Calculated properties

[rev-vdW-DF2] Ta(N(CH3)2)4 adsorbed on Al3Ta(110) terminated by a plane of Al atoms: shortest Ta-Ta bond length at the adsorbate/surface interface = 2.92 angstrom, minimum adsorbate–surface Ta–Al distance = 3.07 angstrom, minimum adsorbate–surface N–Al distance = 1.99 angstrom, largest Ta-N bond length inside the adsorbate = 2.35 angstrom, largest C-N bond length inside the adsorbate = 1.48 angstrom